Calculated properties

r2SCAN+rVV10 predicts that the etch step CF3I(g) → CF3 (on 2 Mg and 1 O) + I (on 2 Mg) (CF3I breaking its C-I bond) on pristine MgO(100) (computational cell spanning 1.41 nm² in the surface plane) has a I-C distance at the transition state (a bond that the reaction breaks) of 2.76 Å and a lower bound on the transition state's imaginary frequency of 267 cm-1.
DD-PBE0 on HSE06 geometries gives the O vacancy neighboring the O vacancy (VO–VO) in sinoite (disilicon dinitride oxide) (charge -1, spin 1/2, about Cs symmetry, nucleus: Si with 3 N at 1.76 to 1.80 Å and 1 Si at 2.44 Å, 2.85 Å from the atom with the most spin, mean of 2 alike) (remark: the isotropic part lacks core polarization) an isotropic ²⁹Si hyperfine coupling a of -8.96 MHz and an axial ²⁹Si hyperfine coupling b (A∥ = a + 2b) of -7.84 MHz.